Simulation summary

Calculations on ScYN₂ in C2/m, monoclinic (with the lattice vectors of ScInN₂) with PBEsol yield a mean density of states in a window of roughly ±0.4 eV centred on EF of 0.048 states/eV per atom.
In experiments on MnTe2 (pyrite, Pa-3), the ordered moment is 5 μB (for Mn). Calculations on manganese ditelluride (MnTe₂) in Fd3̄m, cubic with r2SCAN yield a mean density of states in a window of roughly ±0.4 eV centred on EF of 0.375 states/eV per atom, a spin polarization near the Fermi level of 58.72 % and a maximum atom-resolved spin moment of 3.570 μB.
With RPBE, we obtain for Ge₂ScGa₃S₈ in C222, orthorhombic a mean density of states in a window of roughly ±0.4 eV centred on EF of 0.198 states/eV per atom.
Calculations on NiAl₅ in R3̄c, rhombohedral with r2SCAN yield a mean density of states in a window of roughly ±0.4 eV centred on EF of 0.455 states/eV per atom.
With r2SCAN, we obtain for W₃ReSe₆Te₂ in Pmm2, orthorhombic a mean density of states in a window of roughly ±0.4 eV centred on EF of 0.214 states/eV per atom.
Calculations on SnSi5C3Ge3 in P3m1 with r2SCAN yield a mean density of states in a window of roughly ±0.4 eV centred on EF of 0.260 states/eV per atom.
Calculations on TiNb₃Al₂C₂ in P3̄m1, trigonal (ε_biax = +1% in the (0001) plane) with PBE yield a mean density of states in a window of roughly ±0.4 eV centred on EF of 0.393 states/eV per atom, an E(ε) − E(0) of 2.725 meV/atom and an average in-plane stress (σxx + σyy)/2 (tensile > 0) of 3.187 GPa.
With revPBE, we obtain for cubic CuRh₂O₄ (remark: doubtful) a mean density of states in a window of roughly ±0.4 eV centred on EF of 0.669 states/eV per atom.
Calculations on Pt3Co5Si8 in Cm with r2SCAN yield a mean density of states in a window of roughly ±0.4 eV centred on EF of 0.239 states/eV per atom.
With PBE, we obtain for HfVN₂ in Pmmm, orthorhombic a mean density of states in a window of roughly ±0.4 eV centred on EF of 0.345 states/eV per atom and a maximum atom-resolved spin moment of 1.782 μB.
With PBEsol+D3(BJ), we obtain for As₂AlB₃N₆ in P3m1, trigonal (P = 2 GPa) a mean density of states in a window of roughly ±0.4 eV centred on EF of 0.186 states/eV per atom.
Calculations on LaAs2 in Cmce with PBEsol yield a mean density of states in a window of roughly ±0.4 eV centred on EF of 0.354 states/eV per atom.